[r2SCAN, from the Fermi surface] NdLiTe5Se (space group #11): average plasma frequency ωp = 4.35 eV
[ensemble Monte Carlo (on r2SCAN's valleys corrected by HSE06)] ZnCdMg2Te4 (space group #8), bands: hse06, direction: fastest, kelvin: 300, field: 100, length: 50: electron v_avg from x = 0 to 50 nm under an applied field of 100 kV/cm = 3.26 10⁷ cm/s, Monte Carlo electron mobility along the field = 840 cm²/(V s)